formula	symmetry	system	method	remark	result
Mg0.75Mn0.25Te	P63mc	statistically disordered mixed crystal	r2SCAN+rVV10	-	net spin magnetic moment per atom 0.00 Bohr magnetons per atom
a-Ta2O5	-	silver replacing tantalum	DFT-HSE06	this method failed its lab check; a learned potential made the glass	site-to-site spread (1σ) of the (-1/-2) transition level above the valence band maximum 0.63 eV; site-to-site spread (1σ) of the (-2/-3) transition level above the valence band maximum 0.42 eV; site-to-site spread (1σ) of the (-3/-4) transition level above the valence band maximum 0.30 eV; site-to-site spread (1σ) of the (-1/-3) transition level above the valence band maximum 0.44 eV; site-to-site spread (1σ) of the (-2/-4) transition level above the valence band maximum 0.32 eV; site-to-site spread (1σ) of the (-1/-4) transition level above the valence band maximum 0.34 eV
CuAl3As2Se2	P-4m2	-	DFT-r2SCAN	-	Kurtz–Perry effective second-harmonic generation coefficient dKP 7.85 pm/V; largest second-harmonic generation d coefficient for all-parallel polarisations 10.7 pm/V; nonlinear optical Miller delta δM 0.027 pm/V
chalcopyrite BeSiN2	-	-	DFT-r2SCAN	-	ordinary refractive index 2.072; n (E ∥ c) 2.081
InTeSe3	P21/m	hole carriers	HSE06+SOC	-	maximum S²σ/τ at 600 K 6.2 ×10¹⁰ W/(m K² s); maximum S²σ/τ at 900 K 8.7 ×10¹⁰ W/(m K² s)
BaPdPtGa2	I-4m2	-	DFT-r2SCAN	-	principal EFG component Vzz at the Pt site 2.98 ×10²¹ V/m²; η of the EFG at Pt 0.00
NiGaS2	I212121	-	DFT-r2SCAN	-	RMS atomic displacement (S, a axis, 298 K) 0.090 angstrom; square root of the b-axis mean-square displacement of S at 298 K 0.091 angstrom; root mean square atomic displacement (S, ∥ c, 298 K) 0.089 angstrom
a-SiN1.333	-	nickel replacing silicon, site average	DFT-HSE06	this method failed its lab check in oxides; a learned potential made the glass; the carrier often lies away from the defect	acceptor level (0/−1) above Ev 0.73 eV; acceptor level (0/−1) below Ec 3.48 eV